DFT results

formula; symmetry; method; result
MgNi6As3P; P-6m2; r2SCAN; "ħω_p 3.49 eV; r.m.s. Fermi speed 3.43 ×10⁵ m/s; ρ_0λ product 14.8 ×10⁻¹⁶ Ω m²; lowest plasma frequency ω_p 3.09 eV; largest intraband plasma frequency 4.19 eV; ρλ along the most favorable axis 11.6 ×10⁻¹⁶ Ω m²"
Zr2SbSe6; C2/m; r2SCAN+rVV10; "ħω_p 1.64 eV; r.m.s. Fermi speed 3.29 ×10⁵ m/s; ρ_0λ product 64.1 ×10⁻¹⁶ Ω m²; lowest plasma frequency ω_p 0.79 eV; largest intraband plasma frequency 1.99 eV; ρλ along the most favorable axis 45.5 ×10⁻¹⁶ Ω m²"
YPd5Ga7; Imm2; r2SCAN; "ħω_p 3.21 eV; r.m.s. Fermi speed 4.45 ×10⁵ m/s; ρ_0λ product 23.8 ×10⁻¹⁶ Ω m²; lowest plasma frequency ω_p 2.38 eV; largest intraband plasma frequency 4.26 eV; ρλ along the most favorable axis 15.9 ×10⁻¹⁶ Ω m²"
HfNbGa2; Amm2; r2SCAN; "ħω_p 4.14 eV; r.m.s. Fermi speed 4.82 ×10⁵ m/s; ρ_0λ product 14.3 ×10⁻¹⁶ Ω m²; lowest plasma frequency ω_p 3.81 eV; largest intraband plasma frequency 4.62 eV; ρλ along the most favorable axis 11.8 ×10⁻¹⁶ Ω m²"
Ca3Mg2Al; P4/mmm; r2SCAN; "ħω_p 4.79 eV; r.m.s. Fermi speed 6.42 ×10⁵ m/s; ρ_0λ product 14.6 ×10⁻¹⁶ Ω m²; lowest plasma frequency ω_p 4.59 eV; largest intraband plasma frequency 4.89 eV; ρλ along the most favorable axis 13.8 ×10⁻¹⁶ Ω m²"
Cu15InAl4; P4/mmm; r2SCAN; "ħω_p 7.87 eV; r.m.s. Fermi speed 10.3 ×10⁵ m/s; ρ_0λ product 8.52 ×10⁻¹⁶ Ω m²; lowest plasma frequency ω_p 7.16 eV; largest intraband plasma frequency 8.20 eV; ρλ along the most favorable axis 7.96 ×10⁻¹⁶ Ω m²"
NbI5Br; Cm; r2SCAN+rVV10; "ħω_p 2.36 eV; r.m.s. Fermi speed 10.8 ×10⁵ m/s; ρ_0λ product 94.5 ×10⁻¹⁶ Ω m²; lowest plasma frequency ω_p 0.05 eV; largest intraband plasma frequency 4.09 eV; ρλ along the most favorable axis 31.6 ×10⁻¹⁶ Ω m²"
Sr4Bi3; I-43d; r2SCAN+rVV10; "ħω_p 1.76 eV; r.m.s. Fermi speed 2.28 ×10⁵ m/s; ρ_0λ product 40.8 ×10⁻¹⁶ Ω m²"
Hf2TiNi2; P4/mbm; r2SCAN; "ħω_p 2.43 eV; r.m.s. Fermi speed 1.91 ×10⁵ m/s; ρ_0λ product 17.6 ×10⁻¹⁶ Ω m²; lowest plasma frequency ω_p 2.04 eV; largest intraband plasma frequency 3.07 eV; ρλ along the most favorable axis 11.6 ×10⁻¹⁶ Ω m²"
ordered Hf0.75Zr0.25V2; P3m1; r2SCAN; "ħω_p 2.72 eV; r.m.s. Fermi speed 1.93 ×10⁵ m/s; ρ_0λ product 14.6 ×10⁻¹⁶ Ω m²; lowest plasma frequency ω_p 2.25 eV; largest intraband plasma frequency 2.93 eV; ρλ along the most favorable axis 13.2 ×10⁻¹⁶ Ω m²"
FeRhPt3; Cmcm; r2SCAN; "ħω_p 4.58 eV; r.m.s. Fermi speed 4.29 ×10⁵ m/s; ρ_0λ product 12.3 ×10⁻¹⁶ Ω m²; lowest plasma frequency ω_p 3.89 eV; largest intraband plasma frequency 5.06 eV; ρλ along the most favorable axis 10.0 ×10⁻¹⁶ Ω m²"
Ti3V3Au2; R32; r2SCAN; "ħω_p 1.06 eV; r.m.s. Fermi speed 1.40 ×10⁵ m/s; ρ_0λ product 69.4 ×10⁻¹⁶ Ω m²; lowest plasma frequency ω_p 0.93 eV; largest intraband plasma frequency 1.12 eV; ρλ along the most favorable axis 64.8 ×10⁻¹⁶ Ω m²"
YCo2Al8; Pbam; r2SCAN; "ħω_p 2.46 eV; r.m.s. Fermi speed 3.17 ×10⁵ m/s; ρ_0λ product 29.2 ×10⁻¹⁶ Ω m²; lowest plasma frequency ω_p 1.55 eV; largest intraband plasma frequency 3.41 eV; ρλ along the most favorable axis 17.4 ×10⁻¹⁶ Ω m²"
Co3Ni; Pmm2; r2SCAN; "ħω_p 6.69 eV; r.m.s. Fermi speed 4.75 ×10⁵ m/s; ρ_0λ product 7.15 ×10⁻¹⁶ Ω m²; lowest plasma frequency ω_p 6.36 eV; largest intraband plasma frequency 7.11 eV; ρλ along the most favorable axis 6.08 ×10⁻¹⁶ Ω m²"
V4AuGaC2; P-6m2; r2SCAN; "ħω_p 3.30 eV; r.m.s. Fermi speed 3.32 ×10⁵ m/s; ρ_0λ product 15.7 ×10⁻¹⁶ Ω m²; lowest plasma frequency ω_p 2.11 eV; largest intraband plasma frequency 3.75 eV; ρλ along the most favorable axis 12.1 ×10⁻¹⁶ Ω m²"
TiNiRhCu; Pmmm; r2SCAN; "ħω_p 2.70 eV; r.m.s. Fermi speed 4.12 ×10⁵ m/s; ρ_0λ product 32.6 ×10⁻¹⁶ Ω m²; lowest plasma frequency ω_p 2.40 eV; largest intraband plasma frequency 2.98 eV; ρλ along the most favorable axis 28.8 ×10⁻¹⁶ Ω m²"
germanium diphosphide; Pa-3; r2SCAN; "ħω_p 4.75 eV; r.m.s. Fermi speed 8.42 ×10⁵ m/s; ρ_0λ product 18.9 ×10⁻¹⁶ Ω m²"
Sc12Co6Ga; Im-3; r2SCAN; "ħω_p 1.34 eV; r.m.s. Fermi speed 1.46 ×10⁵ m/s; ρ_0λ product 43.9 ×10⁻¹⁶ Ω m²; spin polarization of the current -59 %"
PrMn2Si2; I4/mmm; r2SCAN; "ħω_p 2.47 eV; r.m.s. Fermi speed 2.65 ×10⁵ m/s; ρ_0λ product 21.8 ×10⁻¹⁶ Ω m²; lowest plasma frequency ω_p 2.24 eV; largest intraband plasma frequency 2.87 eV; ρλ along the most favorable axis 16.7 ×10⁻¹⁶ Ω m²"
TiNbMnCo; P4mm; r2SCAN; "ħω_p 4.07 eV; r.m.s. Fermi speed 3.57 ×10⁵ m/s; ρ_0λ product 11.8 ×10⁻¹⁶ Ω m²; lowest plasma frequency ω_p 4.02 eV; largest intraband plasma frequency 4.17 eV; ρλ along the most favorable axis 11.0 ×10⁻¹⁶ Ω m²"
Ta2Fe3Ir; P63/mmc; r2SCAN; "ħω_p 2.31 eV; r.m.s. Fermi speed 1.90 ×10⁵ m/s; ρ_0λ product 18.6 ×10⁻¹⁶ Ω m²; lowest plasma frequency ω_p 2.30 eV; largest intraband plasma frequency 2.33 eV; ρλ along the most favorable axis 17.5 ×10⁻¹⁶ Ω m²"
Pd5Zn6; Immm; r2SCAN; "ħω_p 5.57 eV; r.m.s. Fermi speed 7.41 ×10⁵ m/s; ρ_0λ product 13.1 ×10⁻¹⁶ Ω m²; lowest plasma frequency ω_p 4.82 eV; largest intraband plasma frequency 6.25 eV; ρλ along the most favorable axis 10.8 ×10⁻¹⁶ Ω m²"
Sn6SbTe3S2; C2/m; r2SCAN+rVV10; "ħω_p 3.31 eV; r.m.s. Fermi speed 6.11 ×10⁵ m/s; ρ_0λ product 30.0 ×10⁻¹⁶ Ω m²; lowest plasma frequency ω_p 3.12 eV; largest intraband plasma frequency 3.65 eV; ρλ along the most favorable axis 26.4 ×10⁻¹⁶ Ω m²"
ZnInSn; P-1; r2SCAN; "ħω_p 7.89 eV; r.m.s. Fermi speed 12.3 ×10⁵ m/s; ρ_0λ product 10.2 ×10⁻¹⁶ Ω m²; lowest plasma frequency ω_p 7.22 eV; largest intraband plasma frequency 8.61 eV; ρλ along the most favorable axis 8.79 ×10⁻¹⁶ Ω m²"